First-principles data

Within rev-vdW-DF2, solid Cr(C15H39N4Si3) (C15H39N4Si3 has SMILES C[Si](C)(C)[N-]CCN(CC[N-][Si](C)(C)C)CC[N-][Si](C)(C)C) (molecular crystal, SG P21/c, 4 f.u./primitive cell) is found to have an average chromium–nitrogen bond length of 1.971 Å, a shortest intermolecular H···H distance of 2.20 Å, a min. intermol. C-H dist. of 2.89 Å and a min. intermol. Si-H dist. of 3.33 Å.